Simulation summary

Compound & Space group & Theory & Remark & Formation energy [eV per atom] \\
\hline
CdZn$_{4}$Se$_{4}$Te & Imm2 & MACE-MPA-0+D3(BJ) (machine-learned potential) & - & -0.6 \\
Ba$_{6}$MoW$_{3}$O$_{18}$ & R3 & DFT (PBEsol) & - & -2.7 \\
Ca$_{3}$Pd$_{4}$Sn$_{2}$ & C2/m & vdW-DF2 & doubtful: it includes the strain energy of another functional's geometry & -0.7 \\
InB$_{2}$P$_{2}$As & P3m1 & r2SCAN+SOC & doubtful: it includes the strain energy of another functional's geometry & 0.1 \\
BaCaCdPAs & Cmc2$_{1}$ & SCAN & doubtful: it includes the strain energy of another functional's geometry & -1.1 \\
Zr$_{4}$IrGa & I422 & optB88-vdW & doubtful: it includes the strain energy of another functional's geometry & -0.5 \\
Zr$_{6}$NbBi & Amm2 & r2SCAN+SOC & - & 0.0 \\
AlVNb$_{2}$O$_{8}$ & Cm & DFT (PBEsol) & - & -2.8 \\
Co$_{2}$AgAl & P$\bar{6}$m2 & DFT (LDA) & doubtful: it includes the strain energy of another functional's geometry & 0.1 \\
Sr2BiF2 & I4/mmm & rev-vdW-DF2 & doubtful: it includes the strain energy of another functional's geometry & -2.8 \\
Rh2Pt5 & C2/m & OFR2 & doubtful: it includes the strain energy of another functional's geometry & 0.0 \\
GdCoB$_{2}$ & Cc & DFT (r2SCAN) & - & -0.3 \\